Calculated properties

When WRu3 (P6_3/mmc) is calculated with DFT (r2SCAN), the volume per atom is 14.0 Å³ per atom.

We ran DFT (r2SCAN) on LuCu3O6 (C2/m) and found that its volume per atom is 11.2 Å³ per atom.